Calculations on tetragonal Mg₄CdZnTi₂ (P4/mmm) ((1,1) superlattice) with r2SCAN+SOC (remark: not the ground state) yield a maximum site-projected spin moment of 1.162 μB and a largest magnitude of the atomic orbital moment μL of 0.031 μB.